SrGaB$_2$S$_2$O$_4$ (P$\bar{1}$) was studied in HSE (remark: doubtful: the cell and its end members may not have kept one structure), where its SrGaB$_2$O$_6$–SrGaB$_2$S$_6$ mixing energy (R$\bar{3}$ endmembers as reference) equals -118.1 meV/atom.